First-principles data

Q: What does rev-vdW-DF2 give for Ru(0001) with adsorbed Al(CH3)F2 (remark: some starts fell apart, so it may be short-lived)?
A: The nearest surface Ru distance from adsorbate Al is 2.64 Å, the nearest surface Ru distance from adsorbate F is 2.23 Å, the d(Al–C) in the adsorbate is 1.95 Å, the d(C–H) in the adsorbate is 1.10 Å and the d(Al–F) in the adsorbate is 1.76 Å.